First-principles data

DFT-HSE06 gives monoclinic TaTeBr9 (space group P21/m) a calculated lowest direct bandgap of 2.82 eV, a calculated fundamental gap including spin–orbit effects of 2.67 eV and a calculated direct band gap with SOC of 2.71 eV.
DFT-r2SCAN predicts that Sr2Pd5Si4 (space group Cmce) has an average QTAIM charge of Sr of 1.43 e, an average QTAIM charge of Pd of -0.80 e and an average QTAIM charge of Si of 0.28 e.